Sr2Pd2Mn2SiGe3 in C2 / PET-OMat-S (machine-learned potential) / average volume per atom 18.8 Å^3/atom
Mg1 Si1 Zr1 in P-6m2, No. 187 / DFT (PBEsol) / average volume per atom 17.9 Å^3/atom
F8 In1 Pd2 in C2/m, No. 12 / PET-MAD-S 1.6 (machine-learned potential) / average volume per atom 13.6 Å^3/atom
Br5 I1 Li2 Te1 in Cm, No. 8, +2% uniaxial strain parallel to [100] / optB88-vdW / average volume per atom 29.6 Å^3/atom
Ca1 In1 La2 S1 in P4/mmm, No. 123 / HSE06 hybrid DFT / average volume per atom 32.4 Å^3/atom
Cs2SrMnBr6 in Fm-3m / MS0 / average volume per atom 36.9 Å^3/atom
ordered W0.25Mo0.75Se2 in P-6m2, No. 187 / rVV10 / average volume per atom 21.3 Å^3/atom
Cu2 Ir1 Ta1 in I4/mmm, No. 139 / r2SCAN meta-GGA / average volume per atom 13.8 Å^3/atom
ordered In0.25Ga0.5Al0.25P in Amm2, No. 38 / DFT-LDA / average volume per atom 21.0 Å^3/atom
TiMo2Si6 in C222 / BEEF-vdW / average volume per atom 13.7 Å^3/atom
AlInGaBSb2As2 in Pm / DFT (PBEsol) / average volume per atom 24.1 Å^3/atom
Al1 In2 N3 in P-3m1, No. 164 / r2SCAN meta-GGA / average volume per atom 11.2 Å^3/atom
Al1 Br1 S1 in C2/m, No. 12 / HSE06+D3 / average volume per atom 27.7 Å^3/atom
Hf1 Mg1 Sc2 in P4/mmm, No. 123 / SCAN / average volume per atom 23.0 Å^3/atom
Be1 Bi4 Ge2 Zn1 in I-4, No. 82 / r2SCAN meta-GGA / average volume per atom 29.8 Å^3/atom
KSrMgIn in F-43m / PET-OMat-S (machine-learned potential) / average volume per atom 36.2 Å^3/atom
ordered In0.5Al0.5P0.5As0.5 in P2221, No. 17 / DFT (PBEsol) / average volume per atom 24.0 Å^3/atom
Hg1 N2 Sn1 in I-42d, No. 122 / LAK / average volume per atom 16.9 Å^3/atom
Al2 O7 Si2 in C2/m, No. 12 / HSE06 hybrid DFT / average volume per atom 9.7 Å^3/atom
Cs1 S2 Y1 in R-3m, No. 166 / DFT (PBEsol) / average volume per atom 28.0 Å^3/atom
BaPt2As in I-42d, at 1 GPa / BEEF-vdW / average volume per atom 28.4 Å^3/atom
ordered In0.5Al0.5N in R-3m, No. 166 / DFT (PBEsol) / average volume per atom 10.4 Å^3/atom
Cd1 S3 Zn2 in Cc, No. 9, at p = 2 GPa / DFT (PBEsol) / average volume per atom 20.3 Å^3/atom
H2 Na2 S1 Se1 in Pm, No. 6 / optB88-vdW / average volume per atom 18.3 Å^3/atom